Calculated properties

According to HSE, the (Mg(C) + V(C)) complex in cubic carbon [#227] (charge -2, spin 1, about D3d symmetry, nucleus: Mg with 6 C at 2.06 to 2.07 Å, part of the defect, 2.06 Å from the atom with the most spin) (remark: the isotropic part lacks core polarization) has a ²⁵Mg isotropic hyperfine coupling constant of 10.9 MHz and a b(²⁵Mg) = (A∥ − a)/2 of -0.25 MHz.